Simulation summary

TiSn3S4Te3Se (space group #8) / r2SCAN / D(E) averaged from about 0.4 eV below to about 0.4 eV above EF: 0.284 states/eV per atom
TaSiC2 (space group #186), neutral vacant C site (next to 1 Si and 3 Ta), 32-atom supercell / r2SCAN / D(E) averaged from about 0.4 eV below to about 0.4 eV above EF: 0.307 states/eV per atom